BaCoFe6O11 (R-3m): theory against experiment

### Net moment
| source | value | notes |
|---|---|---|
| experiment | 0.258 μB | saturation moment per atom, Y-type, 0 K |
| r²SCAN+U | 0.368 μB/atom | calculated |

### Density
| source | value | notes |
|---|---|---|
| experiment | 5.4 g/cm³ | Y-type |
| experiment | 5.35 g/cm³ | Y-type hexagonal ferrite, X-ray density |
| r²SCAN+U | 5.37 g/cm³ | calculated |